Calculated properties

compound	system	functional	remark	result
CH$_{2}$N* → CH$_{2}$* + N* on Pt(111)	-	RPBE//rev-vdW-DF2	not checked against measurements	ΔE of reaction with adsorbates at infinite separation 0.23 eV
hydroxylated monoclinic HfO$_{2}$(-111), with 2.3 terminal OH, 2.3 bridging OH and 2.3 H$_{2}$O per nm²	reaction O-H* + TiCl4 → O-TiCl3* + HCl (first ligand exchange), in-plane supercell area of 1.31 nm²	HSE06-D3(BJ)//r2SCAN+rVV10	not checked against measurements; other bonds change too	reaction energy after byproduct desorption, relative to the separated reactants -1.56 eV; reaction energy ΔE$_{r}$ before product desorption, referenced to the separated reactants -2.06 eV; energy required to desorb the gaseous product 0.50 eV
adsorbate-free (1-102) surface of alpha-phase Al$_{2}$O$_{3}$	etch step SF4(g) → F (on 1 Al) + SF3 (on 1 O) (SF4 breaking its S-F bond), simulation cell of 1.22 nm²	RPBE//r2SCAN+rVV10	not checked against measurements	energy change on forming the product from the separated reactants -0.81 eV
non-crystalline SiO$_{2}$ bearing 4.1 surface OH groups per nm²	reaction O-H* + (O)2Zr(NEtMe)2* → (O)3Zr(NEtMe)* + HNEtMe (later ligand exchange; following O-H* + Zr(NEtMe)4 → O-Zr(NEtMe)3* + HNEtMe and then O-H* + O-Zr(NEtMe)3* → (O)2Zr(NEtMe)2* + HNEtMe; the grafted Zr is bonded to two O of the surface), in-plane supercell area of 1.45 nm²	rev-vdW-DF2//r2SCAN+rVV10	not checked against measurements; may be largely strain; one patch of a glass that a learned potential made	reaction energy to the separated products 0.33 eV; reaction energy excluding product desorption -0.52 eV; energy required to desorb the gaseous product 0.85 eV
*CH$_{2}$CH + *O → *C$_{2}$H$_{2}$ + *OH on Rh(100)	-	optB88-vdW//rev-vdW-DF2	not checked against measurements	ΔE of reaction with adsorbates at infinite separation -0.66 eV
bond-breaking step N$_{2}$H$_{4}$* → NH$_{2}$NH* + hydrogen adatom on ruthenium (0001) with a preadsorbed CH$_{2}$CHCH$_{2}$ density of 2.9 nm⁻²	in-plane cell area 1.02 nm²	optB88-vdW//rev-vdW-DF2	not checked against measurements	ΔE of reaction with adsorbates at infinite separation -0.82 eV
NH$_{3}$* dissociation to NH$_{2}$* and H* on C54-phase TiSi$_{2}$(131) with mixed Si/Ti termination (indexed with a < b < c)	-	RPBE//rev-vdW-DF2	not checked against measurements	ΔE of reaction with adsorbates at infinite separation 0.29 eV
the reaction H2O2* → 2 OH* on Ir(111) precovered with 2.9 CH2CHCH2 per nm²	1.03 nm² cell	RPBE//rev-vdW-DF2	not checked against measurements	ΔE of reaction with adsorbates at infinite separation -2.13 eV